Calculated properties

Formula, Space group, Case, Theory, Remark, Direct multiphonon capture cross-section at 300 K (hole capture at charge 0) [cm²]
InGaZnO₄, #10, "Fᵢ–Hᵢ center, with its cations ordered, net spin 1 μB at charge +1 and 0 μB at charge 0", r²SCAN + one-dimensional multiphonon theory with HSE06 coupling, "the same atoms are lower as another defect; one charge would lose its carrier to a band; the carrier changes its orbital on the way; from an extrapolated curve; other routes probably dominate; such values missed their lab check badly, and real capture can be far faster", 4.6e-22